Simulation summary

When Hf2Pt2Co2ZnGa (P-4m2) (+1.5% uniaxial strain along [110]) is calculated with MACE-MPA-0 (machine-learned potential), the atomic volume is 15.0 A^3/atom.

When C2H3P (Cmc21) (at 4.5 GPa) is calculated with PBEsol+D3(BJ), the atomic volume is 9.0 A^3/atom.

When HgMg2S2Te (P3m1) (+0.5% uniaxial strain along [0001]) is calculated with revTPSS, the atomic volume is 27.2 A^3/atom.

When LiNiGa6 (P4/mmm) is calculated with optPBE-vdW, the atomic volume is 18.2 A^3/atom.

We ran TPSS on VNb2CN2 (P-3m1, no. 164) and found that its atomic volume is 10.3 A^3/atom.

We ran DFT-HSE06 on Hf4N3 (C2/m) (-3% biaxial strain in the (001) plane) and found that its atomic volume is 12.7 A^3/atom.

We ran rSCAN on CdSe2 (Fm-3m) and found that its atomic volume is 24.6 A^3/atom.

We ran PET-MAD-S 1.6 (machine-learned potential) on V4WC4P (R-3m) and found that its atomic volume is 10.2 A^3/atom.

We ran DFT-PBEsol on Mg2Pb3S3Se2 (Imm2) (at 8 GPa) and found that its atomic volume is 21.3 A^3/atom.

We ran DFT-r2SCAN on intermetallic Sr2AuSn (Amm2, no. 38) and found that its atomic volume is 32.8 A^3/atom.

We ran DFT-r2SCAN on RbMgCrCl6 (P312) (spins alternating (0001) planes) and found that its atomic volume is 28.2 A^3/atom.

We ran rev-vdW-DF2 on In4Ga2Se5S (P3m1, no. 156) (uniaxial strain ∥ [1-100]: +1.2%) and found that its atomic volume is 27.8 A^3/atom.

We ran DFT (LDA) on Cu2InAlO4 (P2/m) (at 3 GPa) and found that its atomic volume is 11.3 A^3/atom.

We ran DFT-r2SCAN on Zr4GaB (zirconium gallium boride) (P4/mcc, no. 124) and found that its atomic volume is 18.4 A^3/atom.

When CsCl-type CoSi (Pm-3m, no. 221) (uniaxial strain ∥ [001]: -0.8%) is calculated with DFT-PBEsol, the atomic volume is 10.4 A^3/atom.

We ran PET-MAD-S 1.6 (machine-learned potential) on Ga6AsP5 (C222, no. 21) and found that its atomic volume is 20.6 A^3/atom.